Calculated properties

formula	system	theory	remark	result
complex of one oxygen vacancy and 2 hydrogen atoms near the a-SiO2/a-InGaZnO4 interface	1.6 Å deep in a-SiO2, measured from interface 1	hybrid DFT (HSE06)	one site in one model; one charge is only metastable; includes a wider rearrangement of the stack; its depth differs with its charge; this method missed its lab check	+2/+1 CTL referenced to the VBM of amorphous InGaZnO4 7.01 eV; +2/0 CTL referenced to the VBM of amorphous InGaZnO4 3.56 eV
missing O atom with H added, near the boundary of amorphous Al2O3 on amorphous InGaZnO4	0.7 Å deep in a-InGaZnO4, measured from interface 2	TASK	one site in one model; the glass itself may hold the carrier; the passivant doesn't stay bonded at the defect; an unsure charge correction; the same calculation in HSE06 missed its lab check	+3/+1 CTL referenced to the VBM of amorphous InGaZnO4 1.72 eV